Simulation summary

Within r2SCAN, ZrTaNb (space group No. 107) is found to have a mean Bader basin volume (Zr) of 17.1 Å³, a mean Bader basin volume (Ta) of 22.0 Å³ and a mean Bader basin volume (Nb) of 20.1 Å³. Within r²SCAN+rVV10, C11H8BrN3O (space group P-1) is found to have an electron mass (at 7° from c) of 2.8 m_e and an electron mass (at 14° from [110]) of 8.2 m_e. Within r2SCAN, La₃AlSi₂ (space group No. 62) is found to have an electrons per atom (filled shells, Si 3p) of 3.0 and a band centre from the Fermi level (filled shells, Si 3p) of -2.03 eV. Within r2SCAN, Sc₅Ir₂ (space group No. 15) is found to have a reflectance (450 nm) of 39 %, a reflectance (550 nm) of 47 %, a reflectance (633 nm) of 50 % and a reflectance (650 nm) of 50 %. Within r2SCAN, Y₅AgAl₄ (space group No. 123) is found to have a mean Bader basin volume (Y) of 17.6 Å³, a mean Bader basin volume (Ag) of 29.6 Å³ and a mean Bader basin volume (Al) of 29.4 Å³. Within r2SCAN, Zr6CoZn2 (space group P-62m) is found to have an interband ε2 (0.5 eV) of 91, an interband ε2 (0.75 eV) of 52, an interband ε2 (1 eV) of 41, an interband ε2 (1.25 eV) of 29, an interband ε2 (1.5 eV) of 25 and an interband ε2 (2 eV) of 24. Within r²SCAN+rVV10, BaGa₂Te₄ (space group No. 125) is found to have an energy of formation of -0.93 eV/atom. Within r²SCAN+rVV10, LaTbNBr3 (space group C2/m) (remark: 4f levels left out) is found to have an energy above hull of 32 meV/atom and a density of 5.57 g/cm³.